{"compound": "amorphous mixed oxide of indium, gallium and zinc in the atomic proportions 1:4:1", "system": "O atom (bonded to 1 In, 1 Ga and 1 Zn at 1.86 to 2.05 Å), quenched, defect-free, sample ID 7", "method": "LAK on r2SCAN geometries", "remark": "such values missed their lab check; a learned potential made the glass", "¹⁷O C_Q [MHz]": 4.69}
{"compound": "Al-doped CdTe (F-43m, 4.5×10²⁰ cm⁻³, 3.12% of Cd sites substituted)", "system": "regular array of uncharged dopant atoms, r2SCAN+rVV10-optimized cell of the undoped host, spin-orbit effects omitted", "method": "HSE06 on r2SCAN geometries", "remark": "not checked against measurements; the sampled k-points may miss some valleys", "Fermi level position above the CBM [eV]": 1.032}
{"compound": "third transition state in the aqueous cleavage of the In-O bond of [In(OH)3-OSi(OH)3]⁻ (a cluster model of a silicate of In) by HF", "system": "3 further explicit waters, etchant at 1 mol/L, a path on which the metal first binds the new group; at this point: In-O breaks", "method": "ωB97M-V/SMD//B3LYP-D4", "In(central)–O(leaving) Wiberg index": 0.13}
{"compound": "GaP", "system": "complex of a tellurium-on-phosphorus substitution and a gallium vacancy (Te_{P}–V_{Ga}), q = +1, S = 3/2, approximately C_3v symmetry", "method": "HSE06 hybrid DFT", "remark": "such values missed their lab check; the ground state is unsure; not corrected for spin contamination", "D_SS [MHz]": 423, "absolute value of the rhombic ZFS parameter E (spin-spin part) [MHz]": 0.00}
{"compound": "2L-MgBr2 (antiparallel, AbC AcB → AbC BaC sliding)", "system": "site letters run upward through the stack, cations lowercase and anions uppercase", "method": "r2SCAN+rVV10", "remark": "this method missed its lab check", "shear DW width (FK model) [nm]": 3.65}
{"compound": "Langmuir–Hinshelwood step RhCl(PF3)2* + Al* → Rh(PF3)2* + AlCl* on the (211) surface of Rh precovered with 5.6 Al per nm²", "system": "1.78 nm² surface supercell", "method": "optB88-vdW//rev-vdW-DF2", "remark": "the same calculation in rev-vdW-DF2 missed its lab check on clean surfaces' barriers; an adsorbed state may be short-lived; it may split as it lands; the top lies below the separated reactants or products", "activation barrier with respect to the separately adsorbed reactants [eV]": -0.03}
{"compound": "ZnF2(110) with a single ZnF2 unit added", "system": "ligand transfer F* + Sn(acac)2 → acac* + SnF(acac), which hands acac to the added Zn atom (originally bonded to 5 F), surface unit cell of 1.65 nm²", "method": "rev-vdW-DF2//r2SCAN+rVV10", "remark": "not checked against measurements", "net reaction energy including product desorption, relative to the separated reactants [eV]": -1.09, "E(adsorbed products) − E(separated reactants) [eV]": -1.37, "energy change on desorption of the gaseous product [eV]": 0.28}
{"compound": "abstraction reaction IrF6 + GeH3 → IrF5 + GeH3F in the gas phase", "method": "ωB97M-V//ωB97X-D3(BJ)", "remark": "this method missed its lab check on transition metals' reaction enthalpies; a ground state's spin is unsure; strong spin-orbit coupling is left out", "ΔH_rxn at 298 K [kJ mol⁻¹]": -225.2, "reaction Gibbs energy Δ_rG at 100 °C and 1 bar [kJ mol⁻¹]": -238.6, "reaction Gibbs energy Δ_rG at 200 °C and 1 bar [kJ mol⁻¹]": -241.8, "reaction Gibbs energy Δ_rG at 300 °C and 1 bar [kJ mol⁻¹]": -244.8, "reaction Gibbs energy Δ_rG at 400 °C and 1 bar [kJ mol⁻¹]": -247.8}
{"compound": "isolated Zr adatom on Hf(0001)", "method": "DFT (PBEsol)", "d_min(adatom–Hf) at the lowest-energy adsorption site [angstrom]": 2.76, "adatom height at the lowest-energy site, relative to the outermost atom of the clean surface [angstrom]": 2.13, "adatom local spin magnetic moment, magnitude, by Hirshfeld analysis at the energetically most favorable site [Bohr magnetons]": 0.42}
{"compound": "the aqueous cleavage of the Si-O bond of Si(OSiH3)(OH)2-OSiH3 (a cluster model of SiO2) by water", "system": "2 further explicit waters, in pure water, associative path", "method": "ωB97M-V/SMD//B3LYP-D4", "remark": "this method missed its lab check; in ωB97M-V/SMD it lies below a neighboring minimum, so is no barrier from that side", "ΔG of TS2 vs. separated reactants (H transfer, 25 °C) [kJ mol⁻¹]": 88.4, "free-energy change from the separated reactants to the third transition state at 25 °C (breaking of the Si-O bond and transfer of 2 H) [kJ mol⁻¹]": 89.8}
{"compound": "a-Ga-Zn-O (cation ratio Ga:Zn = 1:5)", "system": "O atom (bonded to 1 Ga and 2 Zn; 2.87 Å from the defect) at an O vacancy (charge +2; the missing O was bonded to 4 Zn; nearest metals Zn at 2.1 Å, Zn at 2.4 Å, Zn at 2.6 Å, Zn at 3.0 Å and Ga at 3.2 Å)", "method": "r2SCAN meta-GGA", "remark": "not checked against measurements; a learned potential made the glass; includes a lasting rearrangement of the glass; without the cell's charged background, about 0.2 eV higher per unit of positive charge; with the core hole its sign may differ", "initial-state chemical shift of the O 1s binding energy from its mean in the defect-free film [eV]": -0.04, "initial-state ΔBE(O 1s) vs. the same atom without the defect [eV]": 0.06}
{"compound": "sapphire (Al2O3)", "system": "complex of a carbon-on-oxygen substitution and a carbon-on-oxygen substitution (C_{O}–C_{O}), charge -1, spin 1/2, about C1 symmetry, nucleus: Al with 5 O at 1.85 to 2.05 Å and 1 C at 1.94 Å, 1.94 Å from the atom with the most spin", "method": "r2SCAN on HSE06 geometries", "remark": "the isotropic part lacks core polarization", "isotropic hyperfine parameter a for ²⁷Al [MHz]": -24.5, "²⁷Al dipolar hyperfine coupling b (A_∥ = a_iso + 2b) [MHz]": 1.87}
{"compound": "O diffusion along the Σ11 (113)[1-10] symmetric tilt grain boundary in fcc Ir", "method": "RPBE", "remark": "the same calculation in r2SCAN missed its lab check", "ΔE_seg (reference: most stable solute site in bulk Ir, negative = segregation favored) [eV]": -0.64}
{"compound": "amorphous mixed oxide of indium, gallium and zinc in the atomic proportions 2:1:3", "system": "O atom (bonded to 2 In and 2 Zn; 3.63 Å from the defect) at interstitial H (charge +1; as a hydroxyl; nearest metals Zn at 2.5 Å, Zn at 2.5 Å, Zn at 2.6 Å, In at 2.7 Å and In at 3.2 Å)", "method": "r2SCAN meta-GGA", "remark": "not checked against measurements; a learned potential made the glass; includes a lasting rearrangement of the glass; without the cell's charged background, about 0.2 eV higher per unit of positive charge; with the core hole its sign may differ", "initial-state chemical shift of the O 1s binding energy from its mean in the defect-free film [eV]": 0.04, "initial-state ΔBE(O 1s) vs. the same atom without the defect [eV]": 0.08}
{"compound": "GaAlAs2 (P-4m2) with Cd on 12.5% of the Ga sites (1.4×10²¹ cm⁻³)", "system": "ordered alloy, periodic array of neutral dopants, at the undoped r2SCAN lattice, no spin-orbit coupling", "method": "HSE06 on r2SCAN geometries", "remark": "not checked against measurements", "free holes per dopant": 1, "calculated energy gap of the pure host crystal [eV]": 1.824}
{"compound": "zinc-blende InP", "space_group": "F-43m", "system": "P on In's site next to P on In's site, charge +1, spin 1/2, about C1 symmetry, nucleus: In with 4 P at 2.54 to 2.59 Å, 6.42 Å from the atom with the most spin", "method": "HSE06 hybrid DFT", "remark": "this charge is never the stable one; the isotropic part lacks core polarization", "indium-115 isotropic HFC constant [MHz]": 179, "axial hyperfine parameter b for indium-115 (with A∥ = a + 2b) [MHz]": 8.66}
{"compound": "NH3 adsorbed on Mo(321) precovered with 1.2 PhEt per nm²", "system": "1.67 nm² cell, PhEt: ethylbenzene", "method": "RPBE//rev-vdW-DF2", "remark": "the same calculation in rev-vdW-DF2 missed its lab check on clean surfaces", "adsorption energy (negative values indicate binding) [eV]": -0.58}
{"compound": "Au on Zr's site in amorphous ZrB2", "system": "mean over sites", "method": "r2SCAN meta-GGA", "remark": "not checked against measurements; a learned potential made the glass; some hops end in hardly any well; only 2 sites gave a value; sites were chosen for an easy hop of the host's atom", "vacancy exchange barrier with a neighboring Zr vacancy [eV]": 0.67}
{"compound": "S at the coincidence interface of Ru(0001) with two sheets of graphene", "system": "one solute atom per 0.82 nm², matched at 13:16 surface cells, rotated by 13.9°, graphene strained by -1% and -1%", "method": "r2SCAN+rVV10", "remark": "the same calculation in r2SCAN missed its lab check; an idealized interface, with no sites tried inside the graphene", "Rice-Wang strengthening potency per solute atom for solute remaining on graphene after fracture (negative for an embrittler) [eV]": 3.30, "ΔW_sep per area, solute on the graphene fracture surface [J/m²]": 0.65}
{"compound": "hexagonal wurtzite Al0.67Sc0.33N(0001) slab between the Ti-terminated (111) surfaces of two TiN electrodes shorted together", "system": "8 cation planes thick, ordered alloy with zigzag chains of the rarer cation, rock-salt TiN strained to fit the film, abrupt single-domain model, with Al in place of all the outermost cations at its top interface, polarized away from the top interface", "method": "PBEsol on r2SCAN+rVV10 geometries", "remark": "the same calculation in HSE06 missed its lab check; the electrode is strained by up to 5.6%", "electron barrier height for polarization directed away from the interface [eV]": 0.50, "n-type SBH (polarization into the interface) [eV]": 1.54, "p-type Schottky barrier with polarisation pointing away from the interface [eV]": 2.50, "E_F − E_V at the interface that the polarisation points towards [eV]": 1.47}
{"compound": "a-HfO2 with F coverage of 6.7 nm⁻²", "system": "N atom (bonded to N) of intact adsorbed N2O, 0.84 nm⁻² coverage", "method": "r2SCAN on r2SCAN+rVV10 geometries", "remark": "one small patch, and a learned potential made the glass; the surface is metastable, as it has a lower form", "Q_Bader of N (ground state) [e]": 0.53}
{"compound": "Si-terminated hexagonal MoSi2(10-11) with Sb in place of one Si atom in the top plane", "method": "RPBE on rescaled rev-vdW-DF2 geometries", "remark": "the same calculation in rev-vdW-DF2 missed its lab check on pure metals", "ΔE_sub (Sb from SbH3(g) − 3/2 H2(g), Si to Si(s)) [eV]": -1.65, "energy change on moving the impurity to this site from an equivalent site 4.5 Å below the surface [eV]": -2.83}
{"compound": "gas-phase formation of WO(CH3O)2Cl2 and HCl from WO(CH3O)Cl3 and CH3OH by protonolysis", "method": "transition-state theory with Eckart tunneling on r2SCAN-D4//ωB97X-D3(BJ)", "remark": "the same calculation in ωB97M-V missed its lab check on rates; overstated, as the saddle lies below the reactants", "log10(k_∞/cm³ molecule⁻¹ s⁻¹) at 100 °C": -12.4, "log10(k_∞/cm³ molecule⁻¹ s⁻¹) at 200 °C": -12.9, "log10(k_∞/cm³ molecule⁻¹ s⁻¹) at 300 °C": -13.1, "log10(k_∞/cm³ molecule⁻¹ s⁻¹) at 400 °C": -13.3}
{"compound": "(101)-oriented alpha-cristobalite SiO2 with 4.9 Q3 Si-OH surface sites per nm²", "system": "loss peak (mostly the O-H stretch of weakly hydrogen-bonded OH bonded to Si) in the infrared difference spectrum (after less before, reacting groups only, field normal to the surface, 20 cm-1 line width) of the step O-HfCl3* + H → O-HfCl2* + HCl (earlier: HfCl4 binds at O-H and loses Cl as HCl), 1.6 nm² supercell", "method": "r2SCAN+rVV10", "remark": "not checked against measurements; the product may have lower forms", "equivalent single-line IR intensity of the bleach (peak-height basis, per cell) [km/mol]": 77}
{"compound": "AlSb", "space_group": "F-43m", "system": "Ba on Al's site", "method": "DD-RSH-CAM", "closest barium–antimony distance, charge state +1 [angstrom]": 3.20, "barium displacement from the lattice site in the +1 charge state [angstrom]": 1.41, "closest barium–antimony distance, charge state 0 [angstrom]": 3.18, "barium displacement from the lattice site in the 0 charge state [angstrom]": 1.32, "closest barium–antimony distance, charge state -1 [angstrom]": 3.13, "barium displacement from the lattice site in the -1 charge state [angstrom]": 1.26}
{"compound": "cubic Mo3Si", "space_group": "Pm-3n, #223", "system": "V_Si–P complex, P in 12-fold Mo coordination", "method": "r2SCAN meta-GGA", "remark": "rough, from a coarse k-mesh", "relaxation volume [Å³]": -1.3}
{"compound": "amorphous mixed oxide of indium, gallium and zinc in the atomic proportions 1:1:4", "system": "Zn atom (bonded to 5 O; to 4 O without the defect; 2.73 Å from the defect) at interstitial H (charge -1; as a hydroxyl; nearest metals Zn at 2.5 Å, Zn at 2.5 Å, In at 2.7 Å, Zn at 2.7 Å and Zn at 2.8 Å)", "method": "HSE06 on r2SCAN geometries", "remark": "such values missed their lab check; a learned potential made the glass; metals trap two of the electrons, and in HSE06 such forms are almost never as stable as charge +1; includes a lasting rearrangement of the glass", "⁶⁷Zn NMR quadrupolar coupling parameter C_Q [MHz]": 18.1}
{"compound": "rutile O2Ti", "space_group": "P42/mnm, #136", "system": "platinum-on-titanium substitution (Pt_{Ti}), M_tot = 1 μ_B at q = +1, M_tot = 0 μ_B at q = 0", "method": "HISS", "remark": "depends on the cell's size; such values missed their lab check", "emission FWHM at 0 K for electron capture in charge state +1 [eV]": 0.53}
{"compound": "rhombohedral GaInO4Zn", "space_group": "R3m, #160", "system": "platinum-on-gallium substitution (Pt_{Ga}), ordered approximant, 1×10²⁶ neutral defects/m³, unpaired electrons per defect: 1", "method": "HSE06 (partly with r2SCAN force constants) + T-matrix and Boltzmann transport", "remark": "the same calculation in r2SCAN missed its lab check; leaves out scattering by the defect's spin or reorientation; the real, disordered material conducts heat much less well", "average inverse relaxation time for phonon-defect scattering at 0.5 THz [ns⁻¹]": 0.058, "average inverse relaxation time for phonon-defect scattering at 1 THz [ns⁻¹]": 1.3, "average inverse relaxation time for phonon-defect scattering at 1.5 THz [ns⁻¹]": 16, "average inverse relaxation time for phonon-defect scattering at 2 THz [ns⁻¹]": 130, "average inverse relaxation time for phonon-defect scattering at 3 THz [ns⁻¹]": 56, "average inverse relaxation time for phonon-defect scattering at 4 THz [ns⁻¹]": 72}
{"compound": "a-In-Zn-O (cation ratio In:Zn = 1:3)", "system": "O atom (neighbours Zn at 1.99 Å (which has 3 O), Zn at 2.06 Å (4 O), In at 2.12 Å (5 O), In at 2.19 Å (6 O); 2.0 Å from the defect) at an O vacancy (charge 0; the missing O was bonded to 3 In and 1 Zn; nearest metals In at 1.8 Å, In at 2.0 Å, Zn at 2.5 Å, In at 2.7 Å and In at 3.5 Å), 1 eV smearing, energy calibration from the experimental ZnO peak position", "method": "r2SCAN with a full core hole", "remark": "not checked against measurements; a learned potential made the glass; it may ionize in a larger cell", "O K-edge σ_abs at peak 1 of 3 [Mb]": 1.29, "O K-edge XANES peak height (absolute cross section, 2nd of 3 peaks) [Mb]": 0.64, "O K-edge absorption cross section at the 3rd of 3 peaks [Mb]": 0.51}
{"compound": "cubic BN", "space_group": "F-43m, #216", "system": "bromine-on-nitrogen substitution (Br_{N})", "method": "HSE06 hybrid DFT", "closest bromine–boron distance, charge state -1 [angstrom]": 1.85, "bromine displacement from the lattice site in the -1 charge state [angstrom]": 0.05, "closest bromine–boron distance, charge state -2 [angstrom]": 1.85, "bromine displacement from the lattice site in the -2 charge state [angstrom]": 0.05}
{"compound": "an O vacancy near the interface of Al2O3 on Ge(001)", "system": "0.6 Å into the amorphous Al2O3 from interface 2, the lower (001) face of Ge against Al2O3, at a site bonded to 1 Al + 2 Ge", "method": "HSE06 hybrid DFT", "remark": "one site in one model; one charge is only metastable; this method missed its lab check; includes rebonding", "defect level for the vertical transition from charge -1 to 0, measured from the germanium valence band edge [eV]": 0.13, "relaxation energy after the vertical transition from charge -1 to 0 [eV]": 1.39, "configuration-coordinate difference ΔQ between the 0 and -1 charge states [amu^½ Å]": 8.7}